| Compound | Symmetry | Theory | Result |
|---|---|---|---|
| CuBi₅S₈ | F4̄3m, no. 216 | r2SCAN+rVV10 | stiffness matrix element C11 75.5 GPa; stiffness matrix element C12 55.2 GPa; stiffness matrix element C44 4.6 GPa |
| RhV₅Ge₂ | P4̄m2, no. 115 | DFT-r2SCAN | stiffness matrix element C11 347 GPa; stiffness matrix element C12 150 GPa; stiffness matrix element C13 118 GPa; stiffness matrix element C33 426 GPa; stiffness matrix element C44 99.7 GPa; stiffness matrix element C66 109 GPa |
| Pt₂Pd₃Fe₂ | C2/m, no. 12 | DFT-r2SCAN | density of states at the Fermi energy 0.56 per eV per atom |
| Sc12Co5Te | Immm | DFT-r2SCAN | dNN(Co–Co) 2.16 angstrom; Sc–Co nearest-neighbor distance 2.41 angstrom; Sc–Te nearest-neighbor distance 3.10 angstrom |
| Ga₃Mn₅ | Cmmm, no. 65 | DFT-r2SCAN | N_3d(EF) of Mn in states/(eV·Mn atom) 0.65; N_4s(EF) of Ga in states/(eV·Ga atom) 0.030; N_4p(EF) of Ga in states/(eV·Ga atom) 0.27 |
| KCsBr₂F₂ | I4mm, no. 107 | r2SCAN+rVV10 | average volume per atom 26.8 Å³ per atom |
| VRb₂Cs₃F₉ | P1̄, no. 2 | DFT-HSE06 | maximum absolute site-projected moment within V spheres 0.78 μ_B |
| PuNp₂O₆ | Immm, no. 71 | r2SCAN shifted to the HSE06 gap | calculated absorption edge offset above Eg 0.05 eV; direct absorption onset at α = 10 μm⁻¹ 2.33 eV; direct absorption coefficient at 589 nm 0.00 per μm; ideal solar cell efficiency η (thickness L = 0.5 μm, direct absorption) 15.8 % |
| CoNdSi | P4/nmm, no. 129 | DFT-r2SCAN | unscreened Drude plasma energy 2.30 eV; lowest-energy plasmon 15.43 eV; αs (opaque sample) 50 %; T_vis of a 10 nm film 29 %; avg. Im ε_inter for λ from 800 to 2500 nm 29 |
| SrBaTeS | R3m, no. 160 | r2SCAN+rVV10 shifted to the HSE06 gap | long-wavelength limit of the optical refractive index n∞ 2.25; ε_inf 5.04; refractive index n (λ = 589 nm) 2.40; static electronic birefringence 0.014; Δn at 589 nm 0.005; direct absorption onset at α = 1 μm⁻¹ 2.87 eV |
| CuRb₂ClF₃ | Aea2, no. 41 | DFT-r2SCAN | energy above the hull (EAH) 36 meV atom⁻¹; cohesive energy 3.63 eV atom⁻¹; calculated density 3.75 g/cc |
| ZnCu₄Pd | C2/m, no. 12 | DFT-r2SCAN | imaginary part of the interband dielectric function at 3 eV 7.9; imaginary part of the interband dielectric function at 5 eV 6.8 |